Calculated properties

ferroelectric Pca21-phase ZrO₂ with uncompensated V_O (3.12% of O sites), film normal (111), +2% biaxial strain, Zr₃₂O₆₂ supercell, collective polarization reversal through the tetragonal phase / DFT (r2SCAN) (remark: not checked against measurements) / transition-state energy for polarization switching, relative to the initial polar state: 30.8 meV per formula unit / energy difference between the reversed and initial states at fixed dopant positions: 2.4 meV per formula unit / switched charge density along c divided by two (P_s): 47.4 μC/cm²
diffusion of the pair of substitutional P and a vacancy on Co sites in bulk fluorite CoSi2 / DFT (PBEsol) (remark: not checked against measurements; a path might leave an antisite behind) / diffusion barrier: 2.21 eV
monoclinic Ga₂O₃, substitutional osmium impurity at the gallium site, charge +1, spin 1, on the Ga site with 6 O at a mean 2.00 Å, about Cs symmetry, nucleus: O with 2 Ga at 1.86 to 1.97 Å and 1 Os at 1.99 Å, 1.99 Å from the atom with the most spin, mean of 2 alike / DD-PBE0 on HSE06 geometries / isotropic ¹⁷O hyperfine constant A_iso: -4.75 MHz / ¹⁷O anisotropic HFCC A_aniso (A∥ = A_iso + 2A_aniso): -6.78 MHz / C_Q(¹⁷O): 4.88 MHz / spin-up minus spin-down electron count in the atom's Voronoi cell: 0.078 electrons
amorphous In-Zn oxide (In:Zn = 1:1), O atom (bonded to 3 In and 1 Zn; 3.85 Å from the defect) at interstitial H (charge -1; as H on metal; nearest metals Zn at 1.6 Å, In at 2.0 Å, In at 2.7 Å, Zn at 2.7 Å and Zn at 2.8 Å) / DFT (r2SCAN) (remark: not checked against measurements; a learned potential made the glass; usually not the lowest form at this charge; includes a lasting rearrangement of the glass; without the cell's charged background, about 0.2 eV higher per unit of positive charge; with the core hole its sign may differ) / initial-state O 1s core-level binding energy shift relative to the O average in the defect-free film: -0.65 eV / initial-state O 1s core-level binding energy shift relative to the same atom in the defect-free structure: -0.26 eV
zincblende AlAs (F4̄3m), sulfur hopping between interstitial positions, path: the lowest for long-range travel, charge 0 / DFT (PBEsol) (remark: not checked against measurements) / activation energy for migration: 0.77 eV / activation volume for migration (positive when the barrier increases with pressure): 3.0 Å^3 / strain derivative of the migration barrier for biaxial strain in the (001) plane (tensile positive), minimum over orientations: -39 meV/% / rate of change of the diffusion barrier with equibiaxial tensile strain in the (001) plane, highest value over orientations: 37 meV/% / lowest (signed) strain coefficient of the migration energy among orientations, under uniaxial tension along [110]: -23 meV/% / maximum strain derivative of the migration barrier over orientations, uniaxial stress along [110] (tensile strain positive): 59 meV/%
Si dangling bond (backed by two Si and one Ge) with B in place of the Si near the interface of HfO2/SiO2 on Si0.75Ge0.25(001) strained to Si, 0.5 Å inside Si₀.₇₅Ge₀.₂₅ from interface 1, the top Si₀.₇₅Ge₀.₂₅ (001) surface capped by SiO₂ / TASK (remark: one site in one model; shallow levels aren't counted) / thermodynamically stable charge state for E_F at the Si₀.₇₅Ge₀.₂₅ valence band maximum: 0.00 e / q(E_F = E_CBM), Si₀.₇₅Ge₀.₂₅: -1 e
pristine (0001) facet of Re, ordered monolayer of the amine C18H39N (R-NH2 → RNH2*, R = octadecyl) / optB88-vdW on rev-vdW-DF2 geometries (remark: not checked against measurements; a small difference, which magnifies errors) / energy change per molecule added on taking the packing density from 3.81 to 4.36 per nm² (negative if energy is released): -1.8 eV / energy change per molecule added on taking the packing density from 4.36 to 5.08 per nm² (negative if energy is released): -2.3 eV
Ge(100)-(2×1), with one SH and one H on each dimer, and every SH on the same side of the row, etch step (*Ge)2(*GeH)Ge(SH) + HF(g) → (*Ge)(*GeH)GeF(SH) + *GeH (HF breaking the Ge-Ge back bond), at a site where one Ge atom starts bonded to S at 2.26, Ge at 2.45, Ge at 2.46, Ge at 2.50 Å, 1.28 nm² cell / RPBE//r²SCAN+rVV10 (remark: r2SCAN+rVV10 missed its lab check on barriers; a lower path may exist) / activation energy E_a, referenced to the adsorbed state: 1.91 eV / transition state energy with respect to the separated reactants: 1.79 eV / reverse reaction barrier: 0.96 eV
trigonal W₂C (P3̄1m), vacancy-mediated beryllium diffusion, substituting for W, as a complex with a vacant W site / DFT (r2SCAN) (remark: not checked against measurements; activation energies built on it missed their lab check) / in-plane migration barrier, (001) plane: 2.54 eV / upper limit on the migration energy for diffusion in all three dimensions: 2.59 eV / highest saddle-point energy for solute jumps, relative to the most stable solute–vacancy pair: 2.34 eV
CF₃C(O)₂CHC(CF₃)O* dissociation into CHC(CF₃)O* and CF₃C(O)O* on Rh(100) / rev-vdW-DF2 / stretched C–C distance of the dissociating bond in the transition state: 2.13 Å / TS imaginary mode frequency with a frozen slab (absolute value): 469 cm⁻¹ / q_Bader(ads) at the TS: -1.45 e / zero-point vibrational energy correction to the forward reaction barrier: -0.07 eV
amorphous indium gallium zinc oxide with an atomic ratio of In:Ga:Zn = 5:1:3, O atom (bonded to 1 In, 1 Ga and 2 Zn; 3.71 Å from the defect) at an O vacancy (charge 0; the missing O was bonded to 3 In and 1 Zn; nearest metals Zn at 1.7 Å, In at 2.0 Å, In at 2.2 Å, In at 2.8 Å and Zn at 3.0 Å) / DFT (r2SCAN) (remark: not checked against measurements; a learned potential made the glass; it may ionize in a larger cell; with the core hole its sign may differ) / initial-state O 1s core-level binding energy shift relative to the O average in the defect-free film: 0.25 eV / initial-state O 1s core-level binding energy shift relative to the same atom in the defect-free structure: -0.08 eV
amorphous Y2O3, reaction Y-O + NH3 → Y-NH2 + H-O of one molecule with one Y-O bond, at one 2.19 Å bond picked for a low transition state, with the attacked Y bonded to 6 O, and the leaving O to 3 Y at angles of 113° and 124° to the bond / r²SCAN+rVV10 (remark: barely checked against measurements; a learned potential made the glass; other bonds change too; probably about 0.2 eV too low, to judge by coupled cluster on molecules; the search is unsure in glasses with a metal; the attacked bond doesn't fully break; includes a lasting rearrangement of the glass) / reaction barrier measured from the free molecule and the empty glass: -0.13 eV
N at the Σ3 (111)[1-10] symmetric tilt grain boundary (coherent twin) in fcc Ir, interstitial, 5.21 solute atoms per nm² / r²SCAN + Landauer transport (remark: this method missed its lab check on pure metals' clean boundaries; may not be converged) / solute-induced increase in specific grain boundary resistance: 0.42 fΩ m² / areal resistance: 0.518 fΩ m² / mean electron reflection probability: 49.5 % / conductance per area from the Landauer formula: 0.9561 ×10¹⁵ S/m²
a-InGaO (In:Ga = 3:1), O atom (of a hydroxyl; neighbours In at 2.21 Å (which has 5 O), In at 2.24 Å (6 O), In at 2.25 Å (6 O); H at 0.970 Å; 0.97 Å from the defect) at an O vacancy holding two H (charge +2; as one H on metal and a hydroxyl; the missing O was bonded to 3 In and 1 Ga; nearest metals In at 2.1 Å, Ga at 2.2 Å, In at 2.2 Å, In at 2.5 Å and In at 3.4 Å) / HSE06 on r²SCAN geometries (remark: such values missed their lab check; a learned potential made the glass) / C_Q(¹⁷O): -6.21 MHz / η_Q: 0.42
excess Co atom in non-crystalline GeS₂, charge +3 e, most stable site in each amorphous cell, cell-averaged / DFT (r2SCAN) (remark: this method missed its lab check; a learned potential made the glass; the guest binds to a flaw of the glass in some cells; charge or spin leaves the guest in some cells) / shortest interatomic distance from Co: 2.32 Å
C (Fd-3m), Pd on C's site, charge +1, spin 1/2, about C3v symmetry, nucleus: C with 4 C at 1.52 to 1.54 Å, 3.64 Å from the atom with the most spin, mean of 3 alike / r²SCAN on HSE06 geometries (remark: in a test radical the isotropic part was over 25% off the all-electron value) / isotropic ¹³C hyperfine coupling constant: 10.0 MHz / axial component b of the carbon-13 hyperfine tensor (A∥ = a + 2b): 1.54 MHz